Simulation summary

* ZrTiFe₂ (P4/mmm), neutral missing zirconium atom (v_{Zr}), supercell size: 32 atoms: r2SCAN largest shift of a host atom 0.204 Å
* hexagonal perovskite BaNiO₃ (112̄0), thickness t = 11.2 Å: r2SCAN+rVV10 electron affinity 4.02 eV